{"compound": "MnCr2VO6", "space_group": "P1", "method": "r²SCAN+U", "single-crystal elastic constant C24 [GPa]": 4.2, "single-crystal elastic constant C25 [GPa]": 2.8, "single-crystal elastic constant C26 [GPa]": 1.6, "single-crystal elastic constant C34 [GPa]": -1.8, "single-crystal elastic constant C35 [GPa]": 2.5, "single-crystal elastic constant C36 [GPa]": -0.5}
{"compound": "Ir2B3", "space_group": "C2/m", "method": "r²SCAN", "B0 [GPa]": 243}